First-principles data

With PBEsol ΔSCF on r2SCAN+rVV10 geometries, we obtain for a surface Zr atom (bonded to 6 O, and to N of the adsorbate; 0.8 Å below the adsorbate-free surface's top heavy atom) beside intact adsorbed SiMe3(NHSiMe3) on pristine (-111) facet of m-ZrO2 (coverage 0.75 per nm²) (remark: its lab check passed, but had no case like this; at best metastable, as a reacted form is lower; less sure for a transition metal in a compound) a Zr 3d5/2 CLS relative to the substrate component of -0.10 eV.